At the r2SCAN+rVV10 level, OH on the GaN(0001) surface with three F atoms per four top-layer Ga (coverage 0.95 per nm², intact) (remark: not checked against measurements; a self-trapped state could be lower; the gap nearly closes, so it's sensitive to the cell and method; the slab has an unscreened polarization field; a bond of the surface opens) shows an energy of adsorption, negative when adsorption is favorable of -2.16 eV.
At the RPBE//rev-vdW-DF2 level, (CH3)3CNH2 adsorbed on Ru(0001) precovered with 1.3 dmbd per nm² (1.59 nm² cell, dmbd: 2,3-dimethylbutadiene) (remark: the same calculation in rev-vdW-DF2 missed its lab check on clean surfaces) shows an E_ad (negative = bound) of -0.12 eV.
According to HSE06-D3//r2SCAN+rVV10, HCOOH on the rutile SnO2(110) facet, hydroxylated with 4.7 terminal and 4.7 bridging OH per nm² (coverage 0.78 per nm², intact) (remark: not checked against measurements; depends on the slab's thickness) has an energy of adsorption, negative when adsorption is favorable of -0.80 eV.
According to rev-vdW-DF2//r2SCAN+rVV10, acetylacetone (enol) adsorbed on bare anatase TiO2(001) (coverage 0.78 per nm², intact) (remark: the real surface's reconstruction is left out; the surface is metastable, as it has a lower form; at best metastable, as a reacted form is lower in r2SCAN+rVV10; a bond of the surface opens) has an energy of adsorption, negative when adsorption is favorable of -1.97 eV.
According to HSE06-D3//r2SCAN+rVV10, CoCp(CO)2 adsorbed on hydroxylated β-Ga2O3(010), with 5.8 terminal OH and 5.8 bridging OH per nm² (coverage 0.73 per nm², intact) (remark: not checked against measurements) has an energy of adsorption, negative when adsorption is favorable of -0.78 eV.
At the RPBE//rev-vdW-DF2 level, CO on the Al/Co-terminated (110) surface of CoAl at an initial AlCl coverage of 6.6 nm⁻² (0.91 nm² cell) (remark: the same calculation in rev-vdW-DF2 missed its lab check on clean surfaces) shows an E_ad (negative = bound) of -1.63 eV and a ΔΔE_ads vs. clean surface (positive = weaker binding) of 0.26 eV.
According to rev-vdW-DF2, SiH3N(CH3)2 adsorbed on Sc/Si-terminated ScSi(010) (axes c < a < b) (remark: this method missed its lab check; some starts fell apart, so it may be short-lived) has an E_ad (negative = bound) of -1.72 eV and a formation energy with CH4(g), NH3(g), SiH4(g) and H2(g) as reference species of -0.10 eV.
At the r2SCAN+rVV10//rev-vdW-DF2 level, HI adsorbed on the Mo(110) surface precovered with 2.7 × 10^14 CH2CHCH2/cm² (1.12 nm² cell) (remark: the same calculation in rev-vdW-DF2 missed its lab check on clean surfaces) shows an E_ad (negative = bound) of -0.87 eV.
According to r2SCAN+rVV10 in VASP, NH2 precursor or reactant on an unpassivated β-Si3N4(10-10) surface (coverage 0.76 per nm², intact) (remark: not checked against measurements; a bond of the surface opens) has an energy of adsorption, negative when adsorption is favorable of -4.81 eV.
At the r2SCAN+rVV10//rev-vdW-DF2 level, SiHCl3 adsorbed on silicon-terminated NbSi2(10-12) after deposition of 13.7 at./nm² of silicon (1.53 nm² cell) (remark: the same calculation in rev-vdW-DF2 missed its lab check on clean surfaces; the layer has a lower arrangement that the search missed) shows an E_ad (negative = bound) of -0.48 eV.
According to rev-vdW-DF2, RhH(CO)4 adsorbed on the Rh(111) surface precovered with 7.9 × 10^14 CO/cm² (1.01 nm² cell) (remark: this method missed its lab check on clean surfaces; a bond is so stretched that an adsorbate may be little more than its pieces; a ligand is bound by another atom than usual; a pose with a barely broken bond is lower; an adsorbed state may be short-lived) has an E_ad (negative = bound) of -2.58 eV.
According to rev-vdW-DF2, NiCl2 adsorbed on the Al-terminated Ni2Al3(10-11) surface (remark: this method missed its lab check) has an E_ad (negative = bound) of -5.51 eV and a formation energy, ΔE_form, using solid Ni, HCl gas and H2 gas as references of -4.08 eV.
At the rev-vdW-DF2//r2SCAN+rVV10 level, XeF2 on Si(111) terminated by one Cl atom per surface Si atom (coverage 0.87 per nm², intact) (remark: not checked against measurements; at best metastable, as a reacted form is lower in r2SCAN+rVV10) shows an energy of adsorption, negative when adsorption is favorable of -0.18 eV.
According to RPBE//rev-vdW-DF2, SiHCl3* on iPr-amd-precovered Si-terminated CoSi2(111) (1.3 iPr-amd per nm²) (1.49 nm² cell, iPr-amd: N,N'-diisopropylacetamidinate) (remark: the same calculation in rev-vdW-DF2 missed its lab check on clean surfaces) has an E_ad (negative = bound) of 0.25 eV.
According to HSE06-D3//r2SCAN+rVV10, WCl5 on amorphous Al2O3 (7.2 F per nm²) (coverage 0.90 per nm², intact) (remark: not checked against measurements; partly dissociated, with a bond stretched by over 18%; one small patch, and a learned potential made the glass; the surface is metastable, as it has a lower form; a bond of the surface opens) has an energy of adsorption, negative when adsorption is favorable of -2.45 eV.
At the HSE06-D3//r2SCAN+rVV10 level, ZrCl4 adsorption on the bare tetragonal-phase SrTiO3(001) slab, SrO termination (coverage 0.83 per nm², intact) (remark: not checked against measurements; the real surface's reconstruction is left out; a bond of the surface opens) shows an energy of adsorption, negative when adsorption is favorable of -5.07 eV.